Calculated properties

VAs [Cmcm], (111) surface, ending in half a plane of V over As by DFT-r2SCAN → V surface-atom displacement along the outward normal, referenced to the slab center -1.81 Å
Zn2SrSb2 [#164], vanadium-on-zinc substitution, optimal growth conditions for forming the defect by r2SCAN+rVV10 with HSE06 band edges (remark: further charges may be stable) → E_f(q = +2, EF = E_VBM) 1.35 eV, E_f(q = +1, EF = E_VBM) 0.69 eV, E_f(q = 0, EF = E_VBM) 0.64 eV, E_f(q = -1, EF = E_VBM) 1.23 eV
Ba3Sb2S7 [C2/c], Cl on S's site, site 8f at 0.25 0.1 0.63 by DFT-HSE06 → trap level Et − Ev (-/+) 1.23 eV, trap depth Ec − Et (-/+) 1.55 eV
zircon-type VYO4 by DFT-r2SCAN → V–O nearest-neighbor distance 1.71 Å, Y–O nearest-neighbor distance 2.30 Å